SmPd2Au3 (space group Imm2, No. 44) was studied in r²SCAN (remark: 4f moments left out), where its magnetic moment equals 0.00 μB per atom.
NiPtGa2 (space group Fm-3m, No. 225) was studied in r²SCAN, where its magnetic moment equals 0.00 μB per atom.
NdCuOSe (space group P4/nmm, No. 129) was studied in r²SCAN (remark: 4f moments left out), where its magnetic moment equals 0.00 μB per atom.
Within r2SCAN+rVV10, ThIr3Si2 (space group P6/mmm) is found to have a magnetic moment of 0.00 μB per atom.